Simulation summary

Task: estimate the r2SCAN result for cubic perovskite AlBiO₃ [Pm3̄m, No. 221] (remark: doubtful).
Answer: hole mass (harmonic mean over directions) 1.210 m_e

Task: estimate the PBE result for SnGeSi₄N₈ [Pm, No. 6] (+1.5% biaxial strain in the (001) plane).
Answer: hole mass (harmonic mean over directions) 1.232 m_e, energy relative to the unstrained cell 5.234 meV/atom and mean in-plane stress, positive in tension 4.767 GPa

Q: What does PBEsol give for InAl₂PAs₂ [I4̄m2, No. 119] (at 1 GPa)?
A: The hole mass (harmonic mean over directions) is 0.208 m_e.

Task: estimate the PBE result for LaLuO3 [P3m1].
Answer: hole mass (harmonic mean over directions) 1.186 m_e

Task: estimate the LDA result for Zr₃Si₃N₈ [R3, No. 146].
Answer: hole mass (harmonic mean over directions) 1.437 m_e

Task: estimate the PBE result for KCr3O8 [C2/m] (-1% uniaxial strain along [001]) (remark: doubtful).
Answer: hole mass (harmonic mean over directions) 2.488 m_e

Task: estimate the vdW-DF-C09 result for the tin bismuth telluride SnBi₄Te₇ [P3̄m1, No. 164] (+1.2% biaxial strain in the (0001) plane) (remark: doubtful: the gap is so narrow that the bands may be inverted).
Answer: hole mass (harmonic mean over directions) 0.071 m_e

Task: estimate the PBE result for the aluminum tantalum oxide AlTaO₄ [Cmc2₁, No. 36] (+3% uniaxial strain along [001]) (remark: doubtful).
Answer: hole mass (harmonic mean over directions) 1.337 m_e

Task: estimate the PBE+D3(BJ) result for elpasolite Rb₂NaAlF₆ [Fm3̄m, No. 225] (remark: doubtful).
Answer: hole mass (harmonic mean over directions) 4.391 m_e

Task: estimate the PBE result for fluorite-type MgF2 [Fm-3m].
Answer: hole mass (harmonic mean over directions) 2.045 m_e

Q: What does PBE give for In₂Ga₂N₃F₃ [R3, No. 146] (remark: doubtful)?
A: The hole mass (harmonic mean over directions) is 0.515 m_e.

Q: What does GLLB-SC give for HfSiO₄ [P4̄2₁m, No. 113]?
A: The hole mass (harmonic mean over directions) is 2.744 m_e.